MgCo4Ga5 (space group No. 123) by r²SCAN+SOC => magnetic anisotropy constant K -0.21 MJ/m³, MAE -0.042 meV per magnetic atom
ZrNiPt6 (space group No. 12) by r²SCAN+SOC => magnetic anisotropy constant K 1.30 MJ/m³, MAE 1.0 meV per magnetic atom
YFeAl (space group No. 74) by r²SCAN+SOC => magnetic anisotropy constant K 0.13 MJ/m³, MAE 0.046 meV per magnetic atom
Co2CuGe2 (space group No. 51) by r²SCAN+SOC => magnetic anisotropy constant K 0.21 MJ/m³, MAE 0.083 meV per magnetic atom
Hf3FeNi2 (space group No. 65) by r²SCAN+SOC => magnetic anisotropy constant K 0.46 MJ/m³, MAE 0.18 meV per magnetic atom
ScFe5Ga7 (space group No. 44) by r²SCAN+SOC => magnetic anisotropy constant K 0.31 MJ/m³, MAE 0.070 meV per magnetic atom, magnetocrystalline anisotropy field μ₀H_A 1.1 T, magnetic hardness parameter √(K/(μ₀M_s²)) 0.87, theoretical maximum energy product 100 kJ/m³
Ni4TiS4 (space group No. 121) by r²SCAN+SOC => magnetic anisotropy constant K 0.31 MJ/m³, MAE 0.067 meV per magnetic atom
V3MoMn2 (space group No. 123) by r²SCAN+SOC => magnetic anisotropy constant K -0.46 MJ/m³, MAE -0.048 meV per magnetic atom